Q: What does CHGNet 0.3.0 (machine-learned potential) give for Ni<sub>4</sub>CoCu<sub>3</sub>O<sub>8</sub> (space group R-3m, #166) (remark: without LO-TO splitting)?
A: The highest zone-center phonon frequency is 556 cm⁻¹.

Q: What does rVV10 give for IAtCl<sub>2</sub> (space group P-1, #2) (remark: without LO-TO splitting)?
A: The highest zone-center phonon frequency is 256 cm⁻¹.

Q: What does MACE-MPA-0 (machine-learned potential) give for ScTiCoZn (space group P4mm, #99) (remark: without LO-TO splitting)?
A: The highest zone-center phonon frequency is 212 cm⁻¹.

Task: estimate the PET-OMAD-S (machine-learned potential) result for CaMg<sub>5</sub>Ga<sub>2</sub> (space group Immm, #71) (remark: without LO-TO splitting).
Answer: highest zone-center phonon frequency 269 cm⁻¹

Task: estimate the SOGGA11 result for ZnGa<sub>2</sub>SnN<sub>4</sub> (space group Pm, #6) (remark: without LO-TO splitting).
Answer: highest zone-center phonon frequency 691 cm⁻¹

Task: estimate the MACE-MPA-0 (machine-learned potential) result for Pt<sub>3</sub>ZrO (space group Pm-3m, #221) (remark: without LO-TO splitting).
Answer: highest zone-center phonon frequency 282 cm⁻¹

Task: estimate the PBEsol result for Cu<sub>4</sub>Si (space group I4/m, #87) (remark: without LO-TO splitting).
Answer: highest zone-center phonon frequency 276 cm⁻¹

Q: What does PBEsol give for TiPt<sub>4</sub>Cu (space group F-43m, #216) (remark: without LO-TO splitting)?
A: The highest zone-center phonon frequency is 310 cm⁻¹.

Q: What does MACE-MPA-0 (machine-learned potential) give for ordered ScSn<sub>0.75</sub>Ge<sub>0.25</sub> (space group Pmm2, #25) (remark: without LO-TO splitting)?
A: The highest zone-center phonon frequency is 228 cm⁻¹.

Q: What does PET-OMAD-S (machine-learned potential) give for ScHf2VC4 (space group P2/m) (remark: without LO-TO splitting)?
A: The highest zone-center phonon frequency is 724 cm⁻¹.

Q: What does PBEsol give for FePd6Cu (space group P4/mmm) (remark: without LO-TO splitting)?
A: The highest zone-center phonon frequency is 235 cm⁻¹.

Q: What does rVV10 give for CuOI (space group Pna2<sub>1</sub>, #33) (remark: without LO-TO splitting)?
A: The highest zone-center phonon frequency is 640 cm⁻¹.

Task: estimate the SevenNet-l3i5 (machine-learned potential) result for Fe<sub>2</sub>NiAl<sub>2</sub>B<sub>2</sub> (space group Cmmm, #65) (remark: without LO-TO splitting).
Answer: highest zone-center phonon frequency 719 cm⁻¹

Task: estimate the MACE-MPA-0 (machine-learned potential) result for Ga5B2P4Sb3 (space group R3m) (remark: without LO-TO splitting).
Answer: highest zone-center phonon frequency 467 cm⁻¹

Task: estimate the PET-MAD-S 1.6 (machine-learned potential) result for Ag2CuAl3 (space group P3m1) (remark: without LO-TO splitting).
Answer: highest zone-center phonon frequency 345 cm⁻¹

Task: estimate the PBEsol result for LaZnP (space group P63/mmc) (remark: without LO-TO splitting).
Answer: highest zone-center phonon frequency 338 cm⁻¹

Q: What does Stillinger-Weber (force field) give for Hg<sub>7</sub>Se<sub>5</sub>Te<sub>2</sub> (space group R3m, #160) (remark: without LO-TO splitting)?
A: The highest zone-center phonon frequency is 212 cm⁻¹.

Q: What does MACE-MPA-0 (machine-learned potential) give for Sr<sub>2</sub>Ag<sub>2</sub>PSb (space group P-6m2, #187) (remark: without LO-TO splitting)?
A: The highest zone-center phonon frequency is 181 cm⁻¹.

Task: estimate the PET-MAD-S 1.6 (machine-learned potential) result for Zn<sub>3</sub>Ga<sub>2</sub>Se<sub>6</sub> (space group R3, #146) (remark: without LO-TO splitting).
Answer: highest zone-center phonon frequency 247 cm⁻¹

Task: estimate the PET-OMat-S (machine-learned potential) result for ordered Mg<sub>0.25</sub>Zn<sub>0.75</sub>Se (space group Cm, #8) (remark: without LO-TO splitting).
Answer: highest zone-center phonon frequency 298 cm⁻¹

Q: What does MACE-MPA-0 (machine-learned potential) give for AgCu<sub>3</sub>Se<sub>2</sub> (space group C2/m, #12) (remark: without LO-TO splitting)?
A: The highest zone-center phonon frequency is 205 cm⁻¹.

Task: estimate the SevenNet-0 (machine-learned potential) result for Ba2Cu2PBiO (space group Cm) (remark: without LO-TO splitting).
Answer: highest zone-center phonon frequency 407 cm⁻¹

Task: estimate the SevenNet-0 (machine-learned potential) result for HfZr<sub>5</sub>S<sub>6</sub> (space group P-62m, #189) (remark: without LO-TO splitting).
Answer: highest zone-center phonon frequency 341 cm⁻¹

Q: What does PBEsol give for ordered InP<sub>0.5</sub>As<sub>0.5</sub> (space group P3m1, #156) (remark: without LO-TO splitting)?
A: The highest zone-center phonon frequency is 319 cm⁻¹.